First-principles data

CuTl3Sb2Te2 (space group P-4m2) / DFT-HSE06 / electronic density of states near the Fermi level (within about 0.2 eV) 0.041 states/eV per atom
Sc2ZrN3 (space group Immm) / AM05 / electronic density of states near the Fermi level (within about 0.2 eV) 0.190 states/eV per atom
Sr2IrZn (space group R3m) / optB86b-vdW / electronic density of states near the Fermi level (within about 0.2 eV) 0.741 states/eV per atom
TiInSeS (space group R3m) / BEEF-vdW / electronic density of states near the Fermi level (within about 0.2 eV) 0.645 states/eV per atom / average vF 3.569 10⁵ m/s
Sc2Co3Ga (space group R-3m), -0.5% strain applied along the [1-100] axis / r2SCAN+rVV10 / electronic density of states near the Fermi level (within about 0.2 eV) 1.142 states/eV per atom / elastic strain energy 0.220 meV atom⁻¹ / uniaxial tensile stress (negative in compression) -0.970 GPa
HfRh2Pd (space group P4/mmm) / DFT-HSE06 / electronic density of states near the Fermi level (within about 0.2 eV) 0.625 states/eV per atom / average vF 5.089 10⁵ m/s / VRH shear modulus G 115.1 GPa / E_VRH 295.1 GPa / C11 339.0 GPa / C12 163.0 GPa
Ti4TaCu3 (space group P4/mmm) / DFT-HSE06 / electronic density of states near the Fermi level (within about 0.2 eV) 0.728 states/eV per atom
PdRh2 (space group Immm) / DFT-HSE06 / electronic density of states near the Fermi level (within about 0.2 eV) 1.201 states/eV per atom / average vF 3.769 10⁵ m/s
PtRhCu2 (space group Fm-3m) / DFT (LDA) / electronic density of states near the Fermi level (within about 0.2 eV) 1.712 states/eV per atom / average vF 2.178 10⁵ m/s / spin polarisation near the Fermi level -12.53 % / largest local magnetic moment (spin contribution) 0.300 μ_B
La2GaAl (space group R3m) / rVV10+SOC / electronic density of states near the Fermi level (within about 0.2 eV) 0.704 states/eV per atom
SrMg2Au (space group Cmcm) / r2SCAN+SOC / electronic density of states near the Fermi level (within about 0.2 eV) 0.514 states/eV per atom
CaMgPd6 (space group P4/mmm) / DFT-HSE06 / electronic density of states near the Fermi level (within about 0.2 eV) 0.568 states/eV per atom
Zn3ScS4 (space group Cmmm) / N12 / electronic density of states near the Fermi level (within about 0.2 eV) 0.361 states/eV per atom
CaMgAgAuZn (space group C2221) / DFT-r2SCAN / electronic density of states near the Fermi level (within about 0.2 eV) 0.459 states/eV per atom
Zr4Ru (space group I4/m) / DFT-PBEsol / electronic density of states near the Fermi level (within about 0.2 eV) 1.083 states/eV per atom / VRH shear modulus G 48.80 GPa / E_VRH 128.9 GPa / C11 177.6 GPa / C12 93.94 GPa / C13 80.92 GPa
Si4CGe3 (space group Amm2) / DFT-r2SCAN / electronic density of states near the Fermi level (within about 0.2 eV) 0.054 states/eV per atom